Simulation summary

Within HISS, a Si dangling bond (backed by three Si, a centre of the Pb family) near the interface of SiO₂/Si(001) interface (model 2) (1.2 Å into the Si from interface 2, total charge 0, reaction: Si-H + NH3 → Si-NH2 + H2) (remark: one path at one site in one model; the bonds that change differ from those named; not checked against measurements) is found to have a forward activation energy of 2.21 eV.